Simulation summary

Crystal	Symmetry	Case	Functional	Result
MgIn2S4	P-42m	-	vdW-DF	formation energy per atom -0.98 eV per atom
K₂HOCl	P2₁/m	-	DFT-r2SCAN	length of lattice vector a 6.396 Å; b lattice parameter 4.205 Å; lattice parameter c 8.164 Å; theoretical density 2.071 g/cm3; mean nearest-neighbor separation 2.025 Å; conventional unit cell angle β 107.4 deg
Heusler TaNi₂Al	-	-	DFT-HSE06	formation energy per atom -0.49 eV per atom
ordered Sc₄ZrZn₀.₅Hg₀.₅	I4/mmm	-	DFT-r2SCAN	minimum optical phonon frequency ω_min at the Γ point (imaginary modes negative) 60.22 1/cm
ordered CaSe₀.₂₅Te₀.₇₅	Cmmm	-	DFT-r2SCAN	static ε_r 12.0
ordered YFe₂Si₁.₅Ge₀.₅	Amm2	-1.2% isotropic strain within the (001) plane	SCAN	D(E) averaged from about 0.2 eV below to about 0.2 eV above E_F 0.888 states/eV per atom
LaCr₂Si₂C	P4/mmm	ε = +1% along [001], all other strain components zero	DFT-HSE06	D(E) averaged from about 0.2 eV below to about 0.2 eV above E_F 0.301 states/eV per atom; strain-induced change in total energy 1.361 meV atom⁻¹; uniaxial normal stress (compression negative) 3.053 GPa
V₄CN	P3̄m1	cell parameters taken from Ta₄CN	PBEsol+DMFT	calculated E_gap 0.00 eV
Hf4CN	I-4m2	-	DFT-PBEsol	formation energy per atom -1.00 eV per atom
ordered Rb₀.₅Cs₀.₅ZnAs	P3̄m1	-	DFT-PBEsol	bulk elastic modulus 34 GPa
K₂TlCl₃	Immm	+1% isotropic strain within the (100) plane	SevenNet-0 (machine-learned potential)	minimum optical phonon frequency ω_min at the Γ point (imaginary modes negative) 35.03 1/cm
CdNiC2O6	R-3	-1% biaxial strain in the (0001) plane	DFT (LDA)	highest spin magnetic moment among all atomic sites 1.555 Bohr magnetons